DFT results

Cu2AgNi [P2/m, #10], +1% biaxial strain in the (100) plane by DFT (LDA) => volume 12.1 Å3/atom
Ag2U [Cmcm, #63] by DFT-PBEsol => ρ 12.03 g/cc, mean nearest-neighbour (NN) spacing 2.829 Å, a 4.445 Å, cell length b 10.43 Å, lattice parameter c 5.406 Å, average Ag-site bond length (first coordination sphere) 2.950 Å
PtCo3Fe [P21/m, #11], -0.75% biaxial strain in the (001) plane by PET-OMat-S (machine-learned potential) => volume 12.1 Å3/atom
β-acetonitrile (C2H3N), +1.5% uniaxial strain along [010] by HSE06+D3 => calculated minimum vertical band gap 8.419 eV, elastic strain energy -0.130 meV atom⁻¹, uniaxial stress σ (positive in tension) 0.215 GPa
strontium aluminum niobate [Fm-3m, #225], +1.5% biaxial strain in the (111) plane by AM05 => calculated minimum vertical band gap 2.881 eV
C6H23N3NiO7Te [P-1, #2] by hybrid DFT (HSE06) => maximum site-projected spin moment 1.733 μB
Pb2Ba7Li2P12O40 [P-1, #2] by evGW0@r2SCAN => calculated minimum vertical band gap 7.209 eV
AlIn2P3 [Imm2, #44] by AM05 => minimum optical phonon frequency ω_min at the Γ point (imaginary modes negative) 68.63 cm⁻¹